{"compound": "Sc2MgFe", "space_group": "P4/mmm", "method": "DFT (r2SCAN)", "formation energy from the elements [eV per atom]": -0.03}